wurtzite MgTe, As-on-Te substitution, 1/18 substitution; PBEsol (remark: doubtful); net spin magnetic moment per cell 0.259 μB; maximum local spin moment 0.058 μB
InBSb2 (P-4m2, tetragonal), Sn-on-In substitution, 1/8 substitution; PBE; N(E) within ~0.4 eV of EF 0.188 states/eV per atom
AlRu2Ti (P4/mmm, tetragonal), neutral Ru vacancy defect, periodic cell with 32 atoms; PBEsol (remark: doubtful); N(E) within ~0.4 eV of EF 0.537 states/eV per atom
CuCaP (P63/mmc, hexagonal); PBE; V/N 19 A^3/atom